formula  case  theory  remark  result
cleavage of the Mo–O bond by H3PO4 in water for the MoO2(OH)-OMoO2OH cluster model of MoO3  1 M etchant, 4 more waters treated explicitly, bond from the metal to the incoming group forms first  r2SCAN-D4/SMD//B3LYP-D4  this method missed its lab check; the metal has fewer neighbors than in many solids, so may react far more easily than its film; the metal may hold too few waters; ωB97M-V's barriers on metals are below measured ones; forms with a further bridge, which can be much lower, were left out  effective activation Gibbs energy at 25 °C (maximum rise above the lowest preceding minimum, reactants included) 40.1 kJ/mol; log10 of the Eyring rate constant per bond (s⁻¹) at 25 °C and 1 M etchant 5.8
the aqueous cleavage of the Si-N bond of Si(NH2)F2-NHSiH3 (a cluster model of silicon nitride) by HF with H3PO4  3 further explicit waters, etchant at 1 mol/L, its parts already together, an alternative to the lowest path found, associative path  LC-ωPBE-D3(BJ)/SMD//B3LYP-D4  this method missed its lab check; ωB97M-V's Si-N barriers are far below those from measured etch rates  effective activation Gibbs energy at 25 °C (maximum rise above the lowest preceding minimum, reactants included) 89.0 kJ/mol
aqueous reaction of the H2F3⁻ ion with Si(OH)3-OB(OH)2 (a model cluster for borosilicate glass) that breaks the Si–O bond  associative attack at 1 molar etchant, with 3 more water molecules included explicitly  LC-ωPBE-D3(BJ)/SMD//B3LYP-D4  this method missed its lab check  effective activation Gibbs energy at 25 °C (maximum rise above the lowest preceding minimum, reactants included) 44.2 kJ/mol; log10 of the Eyring rate constant per bond (s⁻¹) at 25 °C and 1 M etchant 5.0
cleavage of the Si–C bond in SiF3-CH2CH2SiH3 (model cluster for SiC or SiCO) by aqueous HF2⁻  associative attack at 1 molar etchant, with 3 more water molecules included explicitly  ωB97M-V/C-PCM//B3LYP-D4  this method missed its lab check; B3LYP-D4 and ωB97M-V disagree, so the saddle may be misplaced  effective activation Gibbs energy at 25 °C (maximum rise above the lowest preceding minimum, reactants included) 111.9 kJ/mol; log10 of the Eyring rate constant per bond (s⁻¹) at 25 °C and 1 M etchant -6.8
Si-H cleavage in SiH(NH2)2-H + HF2⁻ (aq) (model cluster of hydrogen-rich nitride or polysilazane)  associative attack at 1 molar etchant, with 3 more water molecules included explicitly  PBE0-D3(BJ)/SMD//B3LYP-D4  this method missed its lab check; probably overstates the barrier, as another protonated group would leave first  effective activation Gibbs energy at 25 °C (maximum rise above the lowest preceding minimum, reactants included) 84.5 kJ/mol; log10 of the Eyring rate constant per bond (s⁻¹) at 25 °C and 1 M etchant -2.0
reaction of the F⁻ anion with VO(OH)2–OVO(OH)2 (model compound for V2O5) that cleaves the V–O linkage in water  1 M etchant, 3 more waters treated explicitly, bond from the metal to the incoming group forms first  PBE0-D3(BJ)/SMD//B3LYP-D4  this method missed its lab check; the vibrations don't confirm a saddle; the metal has fewer neighbors than in many solids, so may react far more easily than its film; the metal may hold too few waters; ωB97M-V's barriers on metals are below measured ones; forms with a further bridge, which can be much lower, were left out  effective activation Gibbs energy at 25 °C (maximum rise above the lowest preceding minimum, reactants included) 57.0 kJ/mol; log10 of the Eyring rate constant per bond (s⁻¹) at 25 °C and 1 M etchant 2.8
aqueous reaction of the OH⁻ ion with Hf(OH)3-NHHf(OH)3 (a model cluster for the oxidised surface of hafnium nitride) that breaks the Hf–N bond  microsolvated by 3 additional H2O, c(etchant) = 1 mol/L, bond hydrolysis  LC-ωPBE-D3(BJ)/SMD//B3LYP-D4  this method missed its lab check; the metal has fewer neighbors than in many solids, so may react far more easily than its film; the metal may hold too few waters; ωB97M-V's barriers on metals are below measured ones; forms with a further bridge, which can be much lower, were left out  effective activation Gibbs energy at 25 °C (maximum rise above the lowest preceding minimum, reactants included) 63.0 kJ/mol; log10 of the Eyring rate constant per bond (s⁻¹) at 25 °C and 1 M etchant 1.7
Si–Si acid hydrolysis of Si(SiH3)2F-SiH3 (silicon cluster model, aqueous, with H3O⁺)  associative attack at 1 molar etchant, with 3 more water molecules included explicitly  ωB97M-V/C-PCM//B3LYP-D4  this method missed its lab check; probably too high, as the hydronium must stay beside the bond  effective activation Gibbs energy at 25 °C (maximum rise above the lowest preceding minimum, reactants included) 198.3 kJ/mol; log10 of the Eyring rate constant per bond (s⁻¹) at 25 °C and 1 M etchant -22.0
the aqueous cleavage of the Si-Si bond of SiH3-SiH3 (a cluster model of silicon) by HF  4 further explicit waters, etchant at 1 mol/L, associative path  LC-ωPBE-D3(BJ)/SMD//B3LYP-D4  this method missed its lab check; a structure keeps a stray imaginary mode  effective activation Gibbs energy at 25 °C (maximum rise above the lowest preceding minimum, reactants included) 113.3 kJ/mol; log10 of the Eyring rate constant per bond (s⁻¹) at 25 °C and 1 M etchant -7.1
aqueous Si-Si bond oxidation by H2O2 with added NH3 in the SiF3-SiH3 cluster used to model silicon  multi-step oxidation pathway, 3 extra explicit waters, 1 mol L⁻¹ pre-associated etchant  ωB97M-V/SMD//B3LYP-D4  this method missed its lab check; a deeper minimum may come first, from which it would be higher  effective activation Gibbs energy at 25 °C (maximum rise above the lowest preceding minimum, reactants included) 37.7 kJ/mol; log10 of the reaction rate per bond in 1/s from the Eyring equation at 25 °C with the preassociated etchant complex at 1 M 6.2
Si(OH)F2–OSiH3 + H2O (aqueous Si–O cleavage, SiO2 cluster model)  1 extra explicit H2O, pure water with no added etchant, stepwise via adduct  DLPNO-CCSD(T)/CBS//B3LYP-D4 plus ωB97M-V/SMD solvation  this method missed its lab check  effective activation Gibbs energy at 25 °C (maximum rise above the lowest preceding minimum, reactants included) 76.1 kJ/mol; log₁₀(k_TST/s⁻¹) per bond (pure H₂O, 25 °C) -0.5
Si–Si hydrolysis of SiH(OH)2-SiH3 (silicon cluster model, aqueous, NH3-assisted)  associative attack at 1 molar etchant, with 3 more water molecules included explicitly  ωB97M-V/C-PCM//B3LYP-D4  this method missed its lab check  effective activation Gibbs energy at 25 °C (maximum rise above the lowest preceding minimum, reactants included) 52.6 kJ/mol; log10 of the Eyring rate constant per bond (s⁻¹) at 25 °C and 1 M etchant 3.6
hydrolysis of the Si-Si bond in SiH(SiH3)2-SiH3 (a cluster model of silicon) in aqueous solution  +6 explicit H2O, pure H2O, associative  r2SCAN-D4/SMD//B3LYP-D4  this method missed its lab check  effective activation Gibbs energy at 25 °C (maximum rise above the lowest preceding minimum, reactants included) 133.5 kJ/mol; log₁₀(k_TST/s⁻¹) per bond (pure H₂O, 25 °C) -10.6
attack of two HF on the Si–N bond of Si(OSiH3)(NH2)2–NHSiH3 (SiON cluster model) in water  3 more waters included explicitly, 1 mol dm⁻³ etchant with its components already associated, proceeds associatively, not by the lowest path found  PBE0-D3(BJ)/SMD//B3LYP-D4  this method missed its lab check; ωB97M-V's Si-N barriers are far below those from measured etch rates  effective activation Gibbs energy at 25 °C (maximum rise above the lowest preceding minimum, reactants included) 53.8 kJ/mol